DFT results

According to rev-vdW-DF2//r2SCAN+rVV10, the reaction O-Ni(iPr-amd)* + H2 → O-NiH* + HiPr-amd (co-reactant's ligand exchange; following O-H* + Ni(iPr-amd)2 → O-Ni(iPr-amd)* + HiPr-amd; the grafted Ni is bonded to one O and one OH of the surface; iPr-amd = N,N'-diisopropylacetamidinato) on α-cristobalite SiO2(101) with single silanols (one OH per surface Si) at 4.9 per nm² (periodic surface cell, 1.63 nm²) (remark: not checked against measurements; the reference surface isn't in its lowest form; the reference surface relaxed to a lower form; the surface has already gained unpaired spins) has a precursor-state adsorption energy before reaction (negative = bound) of 0.34 eV.